Calculated properties

Zr3CN2 in Immm / LDA / average DOS within approximately ±0.2 eV of the Fermi level: 0.283 states/eV per atom
CsCl-type RbBr in Pm-3m, (110) surface, 11.5 Å film / PBEsol / E_surf: 0.17 J/m2
rutile MgF2 in P42/mnm, S substituting for F, under +1.5% of biaxial strain in the (001) plane, 1 in 16 / SevenNet-0 (machine-learned potential) / substitutional energy: 6.33 eV
TiSc₃N₄ in Pm3̄m, no. 221 / PBEsol (remark: doubtful) / average DOS within approximately ±0.4 eV of the Fermi level: 0.169 states/eV per atom
Au in Im-3m, (111) surface, 9.4 Å film / PBEsol / calculated Eg: 0.00 eV; vs lab value: bulk Au (phase not stated): band gap = 0 eV (a metal, no gap)
Sb4SeTe5 in Cm / PBE (remark: doubtful: the gap is so narrow that the bands may be inverted) / reciprocal of the direction-averaged inverse hole effective mass: 0.251 m₀
Ti2Pt2GeSi in R3m, (11-20) surface, 10.4 Å film / r²SCAN / ionization potential (IP): 4.33 eV
InBAl₂Sb₄ in Pmm2, no. 25, neutral Va_{Sb} center (next to 2 Al and 2 B), 32-atom host supercell / revPBE+D3(BJ) / average DOS within approximately ±0.4 eV of the Fermi level: 0.161 states/eV per atom